Calculated properties

DFT (PBE) gives AgCuAu2Sn2 (Cmcm, No. 63) a formation enthalpy of -0.1 eV per atom.
r2SCAN meta-GGA predicts that gallium replacing cadmium in SrCd2PAs (P4mm, No. 99) (substitution level 1/12) has a substitution energy E_sub of 0.7 eV.
HSE06@PBE gives the (101) surface of stishovite (SiO2) (P42/mnm) (6.8 Å film) an ionization energy of 8.5 eV. In the lab, SiO2 (amorphous) shows an ionisation energy of 9.4 eV.
r2SCAN meta-GGA gives ordered Sc0.5Al0.5N (P-4m2, No. 115) a mixing enthalpy with respect to F-43m AlN and F-43m ScN of 115.1 meV per atom.
r2SCAN meta-GGA gives tin replacing bismuth (site 2 of 3) in a sheet of Bi3SbTe6 (substitution level 1/6) a substitution energy E_sub of 0.4 eV.
HSE06@PBE predicts that ordered Ge0.5Si0.5O2(110) (C2221, No. 20) (slab thickness = 5.1 Å) has an electron affinity (EA) of 3.9 eV.
DFT-LDA gives MgAg2(001) (Immm, No. 71) (slab thickness = 17.7 Å) a WF of 4.5 eV.
DFT (PBE) predicts that Al6Sb5P (Cm, No. 8) has a computed E_g of 1.0 eV.
DFT (PBEsol) gives the (100) surface of Mg2SnSiN4 (I-4) (11.8 Å film) a surface energy γ of 2.9 J m-2.
DFT (PBE) predicts that TaSiC2(11-20) (P63mc, No. 186) (slab thickness = 8.0 Å) has a WF of 4.0 eV.
DFT (PBE) gives ordered W0.5Mo0.5(010) (Cmmm, No. 65) (slab thickness = 11.1 Å) (remark: doubtful: it includes the strain energy of another functional's geometry) a surface energy γ of 3.0 J m-2.
DFT (PBE) gives a neutral calcium self-interstitial in Ca2Mg4AsN3 (Cm, No. 8) (supercell of 50 atoms) a largest displacement magnitude among host-lattice atoms of 1.818 Å.
MACE-MPA-0 (machine-learned potential) predicts that Ga4P2NAs (Pm, No. 6) has a cell volume per atom of 19 Å3/atom.
DFT (PBE) predicts that a (11-20) film of GaAlN2 (about 8 Å thick, with B for the outermost Ga) has an ionization energy of 5.3 eV.
PET-OMat-S (machine-learned potential) gives TiVMnCo (P4mm, No. 99) a bulk elastic modulus of 185 GPa.
DFT (PBEsol) predicts that a neutral vacancy on the arsenic sublattice (next to 3 Al and 1 Ga) in GaAl2PAs2 (P3m1, No. 156) (supercell of 24 atoms) (remark: doubtful: the moment doesn't fit the electron count, so bands are partly filled on this k-mesh) has a total spin magnetic moment of the cell of 0.824 μ_B and a largest local magnetic moment (spin contribution) of 0.058 μ_B.
DFT (PBEsol) gives a neutral Hg vacancy (site 1 of 3) in CdHg3Zn2Te6 (P3m1) (36-atom cell) (remark: doubtful) a total spin magnetic moment of the cell of 0.431 μ_B and a largest local magnetic moment (spin contribution) of 0.043 μ_B.
DFT-LDA gives YScAlN3(11-20) (P3m1, No. 156) (slab thickness = 9.5 Å) an ionization energy of 3.4 eV.
PBE+D3(BJ) gives GeSi2N4 (Imma, No. 74) a computed widest band gap in the vicinity of the Fermi level of 1.983 eV and a computed energy separation between the highest filled and lowest empty states of 1.983 eV.
r2SCAN+D3(BJ) predicts that a sheet of AgP2BiSe6 (R-3) (3 layers) has an energy of cleavage of 0.3 J m-2.
DFT (PBEsol) gives WReO6 (Pmma, No. 51) a unit-cell edge length a of 5.334 Å, a lattice parameter b of 3.771 Å and a c-axis lattice parameter of 10.67 Å.
DFT (PBE) predicts that the (11-20) surface of B2AlP2As (P3m1) (5.2 Å film) has a surface energy γ of 1.0 J m-2.
DFT (PBEsol) predicts that ordered GaP0.5As0.5(11-20) (P3m1, No. 156) (slab thickness = 4.0 Å) (remark: doubtful: it includes the strain energy of another functional's geometry) has a surface energy γ of 0.6 J m-2.
DFT (PBEsol) gives SiGe7 (P-43m) a mixing energy relative to Ge and Si in the Fd-3m structure of 7.875 meV per atom.